DFT results

r2SCAN meta-GGA gives a hydroxyl's O at an O vacancy holding two H (charge +2) in amorphous In-Ga-Zn oxide (In:Ga:Zn = 2:1:1) (remark: such values missed their lab check; a learned potential made the glass; some sites include a lasting rearrangement of the glass) a size of the quadrupole coupling C_Q of ¹⁷O (mean over 7 sites) of 5.80 MHz, a size of the quadrupole coupling C_Q of ¹⁷O (lowest of 7 sites) of 4.65 MHz, a size of the quadrupole coupling C_Q of ¹⁷O (highest of 7 sites) of 6.68 MHz and a scatter (1σ) of the size of the quadrupole coupling C_Q of ¹⁷O (over 7 sites) of 0.79 MHz.

HSE06 on r²SCAN geometries predicts that the O atom (of those within 4 Å) whose 1s level changes most at an O vacancy holding two H (charge 0) in amorphous mixed oxide of indium, gallium and zinc in the atomic proportions 1:1:4 (remark: such values missed their lab check; a learned potential made the glass; some sites include a lasting rearrangement of the glass) has a size of the quadrupole coupling C_Q of ¹⁷O (mean over 4 sites) of 2.49 MHz, a size of the quadrupole coupling C_Q of ¹⁷O (lowest of 4 sites) of 2.05 MHz, a size of the quadrupole coupling C_Q of ¹⁷O (highest of 4 sites) of 3.33 MHz and a scatter (1σ) of the size of the quadrupole coupling C_Q of ¹⁷O (over 4 sites) of 0.57 MHz.

r2SCAN meta-GGA gives a hydroxyl's O at interstitial H (charge -1; with two electrons trapped on metals) in amorphous In-Zn oxide (In:Zn = 5:1) (remark: such values missed their lab check; a learned potential made the glass; most sites may ionize in a larger cell; most sites include a lasting rearrangement of the glass; most sites are probably less stable than at charge +1) a size of the quadrupole coupling C_Q of ¹⁷O (mean over 8 sites) of 4.49 MHz, a size of the quadrupole coupling C_Q of ¹⁷O (lowest of 8 sites) of 1.96 MHz, a size of the quadrupole coupling C_Q of ¹⁷O (highest of 8 sites) of 6.64 MHz and a scatter (1σ) of the size of the quadrupole coupling C_Q of ¹⁷O (over 8 sites) of 1.47 MHz.

r2SCAN meta-GGA gives the O atom (of those within 4 Å) whose 1s level changes most at an O vacancy holding one H (charge -1; with two electrons trapped on metals) in a-InGaZnO₄ at a low density of 5.24 g/cm³ (remark: such values missed their lab check; a learned potential made the glass; some sites may ionize in a larger cell; some sites include a lasting rearrangement of the glass; most sites are probably less stable than at charge +1) a size of the quadrupole coupling C_Q of ¹⁷O (mean over 24 sites) of 3.77 MHz, a size of the quadrupole coupling C_Q of ¹⁷O (lowest of 24 sites) of 1.51 MHz, a size of the quadrupole coupling C_Q of ¹⁷O (highest of 24 sites) of 5.47 MHz, a scatter (1σ) of the size of the quadrupole coupling C_Q of ¹⁷O (over 24 sites) of 1.19 MHz, a size of the quadrupole coupling C_Q of ¹⁷O (mean over the 3 sites where it's bonded to 2 Ga and 1 Zn) of 4.53 MHz and a size of the quadrupole coupling C_Q of ¹⁷O (mean over the 3 sites where it's bonded to 2 In and 1 Ga) of 4.77 MHz.

r2SCAN meta-GGA gives the O atom (of those within 4 Å) whose 1s level changes most at an O vacancy (charge +2) in amorphous In-Zn oxide (In:Zn = 1:3) (remark: such values missed their lab check; a learned potential made the glass; some sites include a lasting rearrangement of the glass) a size of the quadrupole coupling C_Q of ¹⁷O (mean over the 3 sites where it's bonded to 4 Zn) of 3.36 MHz.

r2SCAN meta-GGA gives the O atom (of those within 4 Å) whose 1s level changes most at an O vacancy (charge +2) in amorphous indium gallium oxide with an atomic In:Ga ratio of 1:2 (remark: such values missed their lab check; a learned potential made the glass; some sites include a lasting rearrangement of the glass) a size of the quadrupole coupling C_Q of ¹⁷O (mean over 8 sites) of 4.38 MHz, a size of the quadrupole coupling C_Q of ¹⁷O (lowest of 8 sites) of 0.58 MHz, a size of the quadrupole coupling C_Q of ¹⁷O (highest of 8 sites) of 6.73 MHz, a scatter (1σ) of the size of the quadrupole coupling C_Q of ¹⁷O (over 8 sites) of 2.30 MHz, a size of the quadrupole coupling C_Q of ¹⁷O (mean over the 3 sites where it's bonded to 2 In and 2 Ga) of 1.86 MHz and a size of the quadrupole coupling C_Q of ¹⁷O (mean over the 3 sites where it's bonded to 1 In and 2 Ga) of 5.65 MHz.

LAK on r²SCAN geometries predicts that the O atom (of those within 4 Å) whose 1s level changes most at interstitial H (charge -1) in amorphous mixed oxide of indium, gallium and zinc in the atomic proportions 5:1:3 (remark: such values missed their lab check; a learned potential made the glass; some sites include a lasting rearrangement of the glass; most sites probably have a lower form) has a size of the quadrupole coupling C_Q of ¹⁷O (mean over 16 sites) of 3.05 MHz, a size of the quadrupole coupling C_Q of ¹⁷O (lowest of 16 sites) of 0.74 MHz, a size of the quadrupole coupling C_Q of ¹⁷O (highest of 16 sites) of 5.37 MHz, a scatter (1σ) of the size of the quadrupole coupling C_Q of ¹⁷O (over 16 sites) of 1.58 MHz, a size of the quadrupole coupling C_Q of ¹⁷O (mean over the 3 sites where it's bonded to 2 In and 2 Zn) of 1.95 MHz and a size of the quadrupole coupling C_Q of ¹⁷O (mean over the 3 sites where it's bonded to 4 In) of 2.22 MHz.

HSE06 on r²SCAN geometries gives the O atom (of those within 4 Å) whose 1s level changes most at an O vacancy holding two H (charge 0) in amorphous indium gallium oxide with an atomic In:Ga ratio of 1:1 (remark: such values missed their lab check; a learned potential made the glass; some sites include a lasting rearrangement of the glass) a size of the quadrupole coupling C_Q of ¹⁷O (mean over 4 sites) of 3.59 MHz, a size of the quadrupole coupling C_Q of ¹⁷O (lowest of 4 sites) of 3.01 MHz, a size of the quadrupole coupling C_Q of ¹⁷O (highest of 4 sites) of 4.14 MHz and a scatter (1σ) of the size of the quadrupole coupling C_Q of ¹⁷O (over 4 sites) of 0.61 MHz.